## (110) twin boundary of MnP-structure NiSi doped with B on an interstitial site, one segregated atom for every 0.68 nm² of boundary
RPBE results
remark: not checked against measurements
segregation energy from an interstitial site in bulk NiSi (negative if bound) (most stable site): -0.42 eV